Calculations on the gas-phase reaction TaBr5 → TaBr4 + Br with optB88-vdW//PBE0-D3(BJ) (remark: not checked against measurements) yield a heat of reaction, ΔH, at 298 K of 295.0 kJ/mol.

Calculations on the Sc-H pair (Sc_Hf–H_i) in monoclinic HfO2 (total spin moment of 1 μB in the -1 charge state and 0 μB in the -2 charge state) with DD-r2SCAN (remark: one charge is never the lowest (negative U); the pair isn't bound at some charges) yield a total mass-weighted distortion ΔQ (-1/-2) of 4.43 amu^½ Å and a largest atom displacement on changing charge state, -1/-2 of 0.92 Å.

With DFT-HSE06, we obtain for H_i in a-InGaZnO4 (quench rate 3 K/ps) (sample #6 (168 atoms), Fermi level at the CBM, relative to ½H2) (remark: a learned potential made the glass; not checked against measurements) a formation energy of the most favorable site in the +1 charge state of -1.21 eV, a defect formation energy at the lowest-energy site (q = -1, only the hydride counted for q = -1) of 0.84 eV and an E_form at the most stable site (OH beside 2 trapped e⁻, q = -1) of 0.18 eV.

Calculations on SiH3SiH2(ads) on N(CH3)2-precovered Mo(110) with a N(CH3)2 areal density of 4.5 × 10^14 cm⁻² (supercell area of 1.12 nm²) with rev-vdW-DF2 (remark: the layer rearranges into a higher form than its reference, and a lower one may exist; an adsorbed state may be short-lived) yield a smallest bond length between Si of the adsorbate and Mo of the surface of 2.51 Å, a smallest bond length between H of the adsorbate and Mo of the surface of 1.84 Å, a max. Si-H bond length (adsorbate) of 1.72 Å and a Si–Si bond length in the adsorbate of 2.38 Å.

With HSE06 on r2SCAN geometries, we obtain for an O atom (bonded to 2 In and 1 Ga; 3.13 Å from the defect) at an O vacancy holding one H (charge +1; as H on metal; the missing O was bonded to 3 In and 1 Ga; nearest metals Ga at 1.9 Å, In at 2.2 Å, In at 2.5 Å, In at 2.8 Å and In at 3.2 Å) in non-crystalline In-Ga oxide of metal composition In:Ga = 1:1 (remark: such values missed their lab check; a learned potential made the glass) a NQCC C_Q for ¹⁷O of 6.11 MHz.

Calculations on intact adsorbed AlMe3 on O-precovered Ru(0001) (0.25 ML, hcp sites, 2×2) (at a coverage of 0.99/nm²) with r2SCAN on r2SCAN+rVV10 geometries (remark: partly dissociated, with a bond stretched by over 18%; at best metastable, as a reacted form is lower) yield a work function of the adsorbate-covered surface of 4.57 eV.

With RPBE//rev-vdW-DF2, we obtain for the NO adlayer on the Si-terminated C54 TiSi2(111) surface (supercell area of 1.36 nm²) (remark: not checked against measurements; the surface itself rearranges; at best metastable in rev-vdW-DF2; a structure isn't fully relaxed) a mean adsorption energy per adsorbate at 10.3 per nm² (negative values mean binding) of -1.29 eV.

With DFT-r2SCAN, we obtain for Nb incorporated on the Si sublattice (Nb_Si) in low quartz (O2Si) (remark: the spin is unsure) a number of unpaired electrons in the +1 charge state of 0.0, a number of unpaired electrons in the 0 charge state of 1, a number of unpaired electrons in the -1 charge state of 0.0, a number of unpaired electrons in the -2 charge state of 1, a Nb local moment for q = 0 (PAW sphere) of 0.71 μB and a Nb local moment for q = -2 (PAW sphere) of 0.66 μB.

With r2SCAN+rVV10, we obtain for hexafluoroacetylacetone (enol) adsorbed on Si(100)-(2×1), with one H on each dimer atom (coverage 0.85 per nm², reacted: C5H3O2F6 (with H from the surface, on Si)) (remark: not checked against measurements; other products may be lower) an adsorption energy of the reacted state relative to the gas-phase molecule (negative if exothermic) of -1.67 eV.

With PBEsol on HSE06 geometries, we obtain for the Mg-vacancy pair (Mg_Si–Va_C) in 4H-CSi (space group No. 186) (4H polytype, charge +1, spin 1/2, on the hexagonal site of Si and the quasi-cubic site of C, about C1 symmetry, nucleus: C with 4 Si at 1.88 to 1.89 Å, 2.91 Å from the atom with the most spin, the highest in isotropic coupling's size of 3 such) a carbon-13 contact hyperfine coupling of 8.12 MHz, a dipolar ¹³C hyperfine coupling constant T (A∥ = a_iso + 2T) of 5.55 MHz and a Voronoi spin population of the atom of 0.051 electrons.

Calculations on a single Rh-for-Ni substitution 0.3 Å under the mixed Ni–Si termination of NiSi(111) (axis convention b < a < c) with RPBE on rescaled rev-vdW-DF2 geometries (remark: the same calculation in rev-vdW-DF2 missed its lab check on pure metals) yield an E_sub (Rh from Rh(s), Ni to FM Ni(s)) of -0.71 eV and an E_segr from a like site at 4.0 Å depth to this site (negative if exothermic) of -0.19 eV.

With CCSD(T)//ωB97X-D3(BJ), we obtain for the gas-phase dissociation InH2(SMe) → InH(SMe) + H (remark: not checked against measurements) an energy required to break the bond at T = 0 K of 2.99 eV.

Calculations on NbPtSi (space group No. 62) (r2SCAN-optimized geometry with lattice parameters b < a < c) with LAK yield a ballistic conductance per unit area across the (001) plane of 0.408 ×10¹⁵ S/m², a ballistic conductance per unit area across the (100) plane of 0.320 ×10¹⁵ S/m², a ballistic conductance per unit area across the (010) plane of 0.420 ×10¹⁵ S/m², a ballistic conductance per unit area across the (110) plane of 0.389 ×10¹⁵ S/m², a ballistic conductance per unit area across the (101) plane of 0.362 ×10¹⁵ S/m² and a ballistic conductance per unit area across the (011) plane of 0.398 ×10¹⁵ S/m².

Calculations on BCl* → B* + Cl* on Ir(111) with rev-vdW-DF2 yield a d(B–Cl) at the transition state for the bond being cleaved of 2.69 Å, an abs(ν_imag) at the TS, rigid slab of 97 1/cm, a Q_ads^TS (Bader, net) of 0.10 e and a zero-point energy contribution to the forward activation barrier of -0.01 eV.

Calculations on gaseous MoCpCl(CO)2 (name: dicarbonylchloro(cyclopentadienyl)molybdenum) with ωB97M-V//ωB97X-D3(BJ) (remark: a ground state's spin is unsure) yield a Mo 4d component of the MO emptied upon vertical ionization of 57 %, a Cl 3p component of the MO emptied upon vertical ionization of 14 %, a C 2p component of the MO emptied upon vertical ionization of 13 %, an O 2p component of the MO emptied upon vertical ionization of 12 % and an RMS radius of the orbital vacated by vertical ionization of 1.9 Å.

Calculations on 2H-MoSe2 (P63/mmc) substitutionally doped with niobium to 5.0×10²⁰ cm⁻³ (3.12% of the molybdenum sites) (bulk layered host at its undoped r2SCAN+rVV10 lattice constants, regularly spaced neutral dopants, without spin-orbit effects) with r2SCAN on r2SCAN+rVV10 geometries (remark: not checked against measurements) yield a rigid-band EV − EF of the undoped host at the same hole density of 0.240 eV and a rigid-band DOS at EF of the host at the same p-type carrier concentration of 3.3e+21 per eV per cm³.

With HSE06 on r2SCAN geometries, we obtain for an O atom (bonded to 1 In and 2 Ga; 2.67 Å from the defect) at an O vacancy holding one H (charge +1; as H on metal; the missing O was bonded to 3 Ga; nearest metals Ga at 1.8 Å, Ga at 1.8 Å, Ga at 2.2 Å, Ga at 3.5 Å and Ga at 3.9 Å) in non-crystalline In-Ga oxide of metal composition In:Ga = 1:5 (remark: such values missed their lab check; a learned potential made the glass) a NQCC C_Q for ¹⁷O of 5.87 MHz.

With LAK on r2SCAN geometries, we obtain for an O atom (bonded to 3 Ga at 1.84 to 2.06 Å) in glassy Ga2O3 (defect-free, melt-quenched sample 2) (remark: such values missed their lab check; a learned potential made the glass) a NQCC C_Q for ¹⁷O of 5.88 MHz.

With detailed balance with unit sticking on optB88-vdW//rev-vdW-DF2, we obtain for adsorbed TiBr3 on the silicon-terminated (210) surface of TiSi (indexed with b < c < a) (remark: the same calculation in rev-vdW-DF2 missed its lab check on binding energies) a log10 of the thermal desorption rate constant k_des in s⁻¹ at 200 °C of -16.5, a log10 of the thermal desorption rate constant k_des in s⁻¹ at 300 °C of -10.5 and a log10 of the thermal desorption rate constant k_des in s⁻¹ at 400 °C of -6.3.

With harmonic transition-state theory on optB88-vdW//rev-vdW-DF2, we obtain for the TiNCl2 + H → TiNCl + HCl reaction with all species adsorbed on N/Ti-terminated TiN(100) (remark: the same calculation in rev-vdW-DF2 missed its lab check on barriers; freeing the products takes more than this barrier; only an estimate, as no saddle converged; a reactant or product has no intact minimum) a log10 of the forward rate coefficient in s⁻¹ per surface site at 200 °C, for unit coverages of the reactants of -12.6, a log10 of the forward rate coefficient in s⁻¹ per surface site at 300 °C, for unit coverages of the reactants of -7.8 and a log10 of the forward rate coefficient in s⁻¹ per surface site at 400 °C, for unit coverages of the reactants of -4.5.

With rev-vdW-DF2, we obtain for CH3CH2CH2CH2/CoSi2(111) (Si-terminated) a total net Bader charge summed over the adsorbate atoms of -0.57 e, a work-function difference between the surface with and without the adsorbate, one adsorbate per 1.12 nm² of -0.33 eV and a largest harmonic frequency of the adsorbed species of 3011 1/cm.

Calculations on a free-standing (111) film of 5 cation layers cut from monoclinic (P21/c) Hf0.5Zr0.5O2 (Hf and Zr in alternate planes, with 4 HF taken up on each face per 49 Å² cell) with one-shot HSE06 on r2SCAN+rVV10 orbitals and geometries (remark: not checked against measurements) yield a surface energy σ (mean of both faces, relative to the crystal and free HF at 0 K) of -0.79 J m⁻², an E − E_ref (ref.: bulk monoclinic P21/c with isolated HF at 0 K) of -242.0 meV per cation and an adsorption energy per HF relative to the bare film (negative if favorable) of -1.594 eV.

Calculations on Si(OEt)4 adsorbed on β-Si3N4(0001) with 6.0 NH2 and 6.0 NH per nm² (0.67 intact molecules per nm²) with r2SCAN+rVV10 yield a smallest H-acceptor separation among surface-donated N-H···O hydrogen bonds of 2.12 Å.

With DFT-r2SCAN, we obtain for an O atom (bonded to 4 In; 2.42 Å from the defect) at an O vacancy holding one H (charge +1; as H on metal; the missing O was bonded to 4 In; nearest metals In at 2.0 Å, In at 2.3 Å, In at 2.6 Å, In at 2.6 Å and In at 3.5 Å) in amorphous indium gallium zinc oxide with an atomic ratio of In:Ga:Zn = 4:1:1 (remark: not checked against measurements; a learned potential made the glass; without the cell's charged background, about 0.2 eV higher per unit of positive charge; with the core hole its sign may differ) an initial-state oxygen 1s core-electron binding energy minus its mean value in the film without defects of 0.17 eV and an initial-state O 1s core-level binding energy shift relative to the same atom in the defect-free structure of 0.34 eV.

With ωB97M-V//PBE0-D3(BJ), we obtain for the gas-phase reaction WO(NMe2)4 → WO(NMe2)3 + NMe2 (remark: not checked against measurements; unsure, as CCSD(T) disagrees) a bond dissociation enthalpy (BDE) at 298 K of 197.2 kJ/mol, a ΔG_rxn at 298 K and 1 bar of 136 kJ/mol, a ΔG_rxn at 500 K and 1 bar of 94 kJ/mol and a ΔG_rxn at 700 K and 1 bar of 54 kJ/mol.

Calculations on B incorporated on the O sublattice (B_O) in cubic O3Y2 (space group No. 206) with DFT-HSE06 yield a nearest-neighbor B-O distance (charge state +5) of 1.48 Å, an off-center displacement of B (charge state +5) of 2.36 Å, a nearest-neighbor B-O distance (charge state +4) of 1.49 Å, an off-center displacement of B (charge state +4) of 2.78 Å, a nearest-neighbor B-O distance (charge state +3) of 1.40 Å and an off-center displacement of B (charge state +3) of 2.25 Å.

With rev-vdW-DF2//r2SCAN+rVV10, we obtain for the reaction [C2H4O]H* + HfCl4 → [C2H4O]HfCl3* + HCl at a full inhibitor layer of ethanol (bound by EtOH → C2H5O* + ½ H2; 4.2 per nm²) on clean Pt(111) (surface cell area 1.67 nm²) (remark: not checked against measurements; the reference layer relaxed to a lower form) a reaction energy from the separated reactants to the separated products of -0.14 eV.

With r2SCAN+rVV10, we obtain for polar orthorhombic (Pca21) ZrO2 with Pb on 6.25% of the cation sites and compensating vacancies on 3.12% of the O sites (stress-free, one quasi-random Zr30Pb2O62 cell, single domain, axis 1 the long one and 3 along the polarization as counted from fluorite) (remark: not checked against measurements) a stress-form piezoelectric constant (e33) of -1.45 C/m2, a stress-form piezoelectric constant (e31) of -1.68 C/m2, a stress-form piezoelectric constant (e32) of -2.08 C/m2, a stress-form piezoelectric constant (e15) of -0.25 C/m2 and a stress-form piezoelectric constant (e24) of 0.65 C/m2.

Calculations on an In atom (bonded to 5 O; to 6 O without the defect; 2.83 Å from the defect) at an O vacancy holding one H (charge -1; as H on metal; the missing O was bonded to 2 In, 1 Ga and 1 Zn; nearest metals In at 1.5 Å, In at 1.8 Å, In at 2.6 Å, In at 2.8 Å and Ga at 3.4 Å) in amorphous indium gallium zinc oxide with an atomic ratio of In:Ga:Zn = 2:3:1 with HSE06 on r2SCAN geometries (remark: such values missed their lab check, which had only other elements; a learned potential made the glass; metals trap two of the electrons, and in HSE06 such forms are almost never as stable as charge +1) yield a C_Q(¹¹⁵In) of -233 MHz.

Calculations on the amorphous Al2O3/bixbyite In2O3(001) interface with one nearby O atom replaced by N (2.5 Å deep in bixbyite-phase In2O3, relative to interface 1) with DFT-HSE06 (remark: one site in one model; this method missed its lab check) yield an ε(+3/0) − E_VBM of bixbyite In2O3 of 1.57 eV and an ε(0/-1) − E_VBM of bixbyite In2O3 of 1.86 eV.

Calculations on the gas-phase reaction NiCl2(PMe3)2 → NiCl(PMe3)2 + Cl with ωB97M(2)//PBE0-D3(BJ) (remark: a ground state's spin is unsure) yield a bond dissociation enthalpy (BDE) at 298 K of 352.5 kJ/mol.

Calculations on MoCl5 adsorbed on a full inhibitor layer of acetic acid (bound by AcOH → C2H3O2* + ½ H2; 7.4 per nm²), less one molecule per cell, on bare W(110) (1.48 nm² cell, gas at 10 Pa) with transition-state theory on optB88-vdW//r2SCAN+rVV10 (remark: not checked against measurements; each molecule is taken to wait as the bound ion; the adsorbed precursor is ionized, so this holds only at about one per cell; with estimated vibrations) yield a log10 of the equilibrium fractional coverage of the molecular (non-dissociated) precursor state at 400 °C, ignoring its reactions of -0.2.